Computed values

According to r²SCAN, interstitial O near the interface of Al2O3 on As-terminated In0.5Ga0.5As(001) (3.1 Å into the In0.5Ga0.5As from interface 1, the upper As-terminated (001) face of In0.5Ga0.5As against Al2O3, bonded to 1 As + 1 Ga at charge 0, bonded to 1 Al + 1 Ga at charge -2) (remark: one site in one model; one charge is only metastable; its depth differs with its charge; the same calculation in HSE06 missed its lab check) has a thermodynamic charge transition level ε(0/-2) referenced to the In$_{0.5}$Ga$_{0.5}$As valence band maximum of 0.36 eV.